{"compound": "FeY₂C₂", "space_group": "C2/m", "system": "ferromagnetic order", "method": "PBEsol", "calculated band gap [eV]": 0.00}
{"compound": "Au2SiSe3", "space_group": "Cmc21", "system": "on the lattice of Ag2SiSe3", "method": "PBEsol+D3(BJ)", "calculated band gap [eV]": 1.32}